formula & symmetry & system & functional & remark & result \\
\hline
SiH3(NiPr2) adsorbed on 4H-SiC(0001), with one H on each top Si atom & - & coverage 1.02 per nm², intact & r²SCAN+rVV10 & - & deformation energy of the surface 0.00 eV; deformation energy of the adsorbate 0.00 eV; interaction energy of the deformed adsorbate and surface -0.41 eV; nonlocal dispersion term of the adsorption energy -0.36 eV \\
underdense amorphous InGaZnO$_4$ of density 4.75 g/cm³ & - & Zn atom (bonded to 4 O; 3.34 Å from the defect) at an O vacancy (charge +2; the missing O was bonded to 1 In, 1 Ga and 1 Zn; nearest metals Zn at 2.0 Å, In at 2.3 Å, Ga at 2.9 Å, Zn at 3.2 Å and Ga at 3.3 Å) & HSE06 on r²SCAN geometries & such values missed their lab check; a learned potential made the glass & quadrupole coupling C_Q of ⁶⁷Zn 24.0 MHz \\
[MnF$_3$(OH)]2- in aqueous media & - & tetrahedral, sextet & B3LYP-D4/C-PCM with no outer waters & - & bond length from Mn to F 2.022 Å; bond length from Mn to hydroxide 2.037 Å \\
amorphous mixed oxide of indium, gallium and zinc in the atomic proportions 3:1:2 & - & O atom (bonded to 2 Ga and 2 Zn; 3.05 Å from the defect) at an O vacancy holding one H (charge -1; as H on metal; the missing O was bonded to 2 In and 1 Ga; nearest metals In at 2.0 Å, In at 2.3 Å, Ga at 2.4 Å, Ga at 3.0 Å and Zn at 3.5 Å) & r²SCAN & such values missed their lab check; a learned potential made the glass; metals trap two of the electrons, and in HSE06 such forms are almost never as stable as charge +1 & quadrupole coupling C_Q of ¹⁷O -2.44 MHz; field-gradient asymmetry η 0.52 \\
Al,Ti-codoped polar orthorhombic (Pca2_1) Hf$_{0.5}$Zr$_{0.5}$O$_2$ with Al on 12.5% and Ti on 6.25% of the cation sites and compensating vacancies on 3.12% of the O sites & - & stress-free, one quasi-random Hf13Zr13Al4Ti2O62 cell, single domain, axis 1 the long one and 3 along the polarization as counted from fluorite & HSE & not checked against measurements; the polar phase is strongly distorted; a more distorted form of the stress-free polar phase is lower & piezoelectric constant e33 -2.57 C/m²; piezoelectric constant e31 -2.97 C/m²; piezoelectric constant e32 -1.48 C/m²; piezoelectric constant e15 -0.52 C/m²; piezoelectric constant e24 0.18 C/m² \\
quartz (SiO$_2$) & P3$_2$21 & boron-tin pair (B$_{\mathrm{Si}}$–Sn$_{\mathrm{Si}}$), charge 0, spin 1/2, about C1 symmetry, nucleus: O with 2 Si at 1.60 to 1.61 Å, 4.34 Å from the atom with the most spin & DD-PBE0 on HSE06 geometries & - & isotropic ¹⁷O hyperfine coupling a -1.33 MHz; axial ¹⁷O hyperfine coupling b (A∥ = a + 2b) -2.34 MHz; quadrupole coupling eQVzz/h of ¹⁷O -5.80 MHz; net spin on the atom (in its Voronoi cell) 0.011 electrons \\
amorphous mixed oxide of indium, gallium and zinc in the atomic proportions 4:1:1 & - & In atom (with a share of the trapped electrons; neighbours O at 2.21, 2.28, 2.32, 2.33 and 2.36 Å; nearest metal Ga at 3.23 Å; 1.97 Å from the defect) at an O vacancy (charge 0; the missing O was bonded to 3 In and 1 Zn; nearest metals In at 1.9 Å, In at 2.0 Å, In at 2.4 Å, Zn at 2.7 Å and Ga at 3.6 Å) & LAK ΔSCF on r²SCAN geometries & not checked against measurements; a learned potential made the glass; it may ionize in a larger cell & core-level In 3d binding-energy shift (relative to its element's mean in the defect-free film) -0.45 eV \\
an extra Ru atom in amorphous La2Si2O7 & - & charge +2, mean over cells' lowest sites & r²SCAN & this method missed its lab check; a learned potential made the glass & distance from Ru to its nearest atom 1.90 Å \\